First-principles data

crystal & space group & method & inverse range of the screening [Å⁻¹] \\
\hline
Hg2TeBr6 & No. 1 & a fit to the RPA's screening (on r²SCAN's bands) & 1.17 \\
CsCl-type CsH & - & a fit to the RPA's screening (on r²SCAN's bands) & 1.15 \\
KMgP & P4/nmm & a fit to the RPA's screening (on r²SCAN's bands) & 1.15 \\
Ba2BiTaO6 & R-3 & a fit to the RPA's screening (on r²SCAN's bands) & 1.35 \\
BeB2S4 & No. 82 & a fit to the RPA's screening (on r²SCAN's bands) & 1.39 \\
BN & No. 44 & a fit to the RPA's screening (on r²SCAN's bands) & 1.16 \\
rhombohedral perovskite CsGeCl3 & - & a fit to the RPA's screening (on r²SCAN's bands) & 1.16 \\
BaCuSF & No. 129 & a fit to the RPA's screening (on r²SCAN's bands) & 1.31 \\
Li5CuSe3 & Imm2 & a fit to the RPA's screening (on r²SCAN's bands) & 1.18 \\
(NH4)2(Br3)Br & No. 111 & a fit to the RPA's screening (on r²SCAN's bands) & 1.14 \\
MgCdS2 & F-43m & a fit to the RPA's screening (on r²SCAN's bands) & 1.20 \\
SbSeI & No. 62 & a fit to the RPA's screening (on r²SCAN's bands) & 1.18 \\
ZnAl2SnN4 & No. 82 & a fit to the RPA's screening (on r²SCAN's bands) & 1.39 \\
LaBiO2Te & No. 63 & a fit to the RPA's screening (on r²SCAN's bands) & 1.29 \\
YBiTe3 & No. 166 & a fit to the RPA's screening (on r²SCAN's bands) & 1.15 \\
Li2BeH4 & R-3 & a fit to the RPA's screening (on r²SCAN's bands) & 1.16 \\
Lu2O2S & No. 164 & a fit to the RPA's screening (on r²SCAN's bands) & 1.44 \\
CsZn4P3 & R-3m & a fit to the RPA's screening (on r²SCAN's bands) & 1.24 \\
defect chalcopyrite CdAl2S4 & I-4 & a fit to the RPA's screening (on r²SCAN's bands) & 1.23 \\
KTl3Cl4 & No. 123 & a fit to the RPA's screening (on r²SCAN's bands) & 1.23 \\
Li2AgI3 & P-3m1 & a fit to the RPA's screening (on r²SCAN's bands) & 1.20 \\
Li3LuO3 & No. 221 & a fit to the RPA's screening (on r²SCAN's bands) & 1.31 \\
CuAlTe2 & I-42d & a fit to the RPA's screening (on r²SCAN's bands) & 1.18 \\
Cs5(N3)Se2 & No. 140 & a fit to the RPA's screening (on r²SCAN's bands) & 1.06 \\
Tl2PbTe2 & No. 166 & a fit to the RPA's screening (on r²SCAN's bands) & 1.12 \\
Al(N3)3 & No. 155 & a fit to the RPA's screening (on r²SCAN's bands) & 1.28 \\
Cs4TlBr5 & R-3m & a fit to the RPA's screening (on r²SCAN's bands) & 1.20 \\
KSH & P21/m & a fit to the RPA's screening (on r²SCAN's bands) & 1.22 \\
KSiBO4 & No. 159 & a fit to the RPA's screening (on r²SCAN's bands) & 1.45 \\
K5AgP2 & No. 166 & a fit to the RPA's screening (on r²SCAN's bands) & 1.13 \\
Rb3KNa2P2 & No. 164 & a fit to the RPA's screening (on r²SCAN's bands) & 1.05 \\
Cs3BiBr6 & No. 87 & a fit to the RPA's screening (on r²SCAN's bands) & 1.11 \\